Computed values

Cu3Au-type HfRh3 / RPBE + Boltzmann transport (remark: the same calculation in r2SCAN missed its lab check) / ρph(295 K) 13.4 uOhm cm / ρph(373 K) 17.0 uOhm cm / ρph(673 K) 30.6 uOhm cm
interstitial O near the interface of amorphous Al2O3 on amorphous InGa3Zn2O8, 0.9 Å into the amorphous InGa3Zn2O8 from interface 2, bonded to 1 Al + 1 Ga + 1 O at charge +2, bonded to 1 Ga + 1 In + 1 Zn at charge -2, Fermi level at the VBM of amorphous InGa3Zn2O8, against O2 molecules / r²SCAN (remark: one site in one model; includes a wider rearrangement of the stack; the defect moves or rebonds away from this site; not converged with the cell's size; its depth differs with its charge; not checked against measurements) / formation energy, charge state -1 1.58 eV / formation energy, charge state -2 2.03 eV
reaction Al(hfac)(CH3)* → Al(CH3)* + hfac* on Rh(111), hfac: hexafluoroacetylacetonate / r²SCAN+rVV10//rev-vdW-DF2 (remark: this method puts whole depositions too far uphill; the slab's lower magnetic state isn't used) / energy change of the surface reaction, each species adsorbed on its own 1.19 eV
wurtzite AlN with a Sc cation site fraction of 50% and every dopant column along c fully occupied, stress-free, Al24Sc24N48 cell / PBEsol (remark: the same calculation in r2SCAN+rVV10 missed its lab check; functionals disagree widely) / electromechanical coupling coefficient k_t² 52.5 %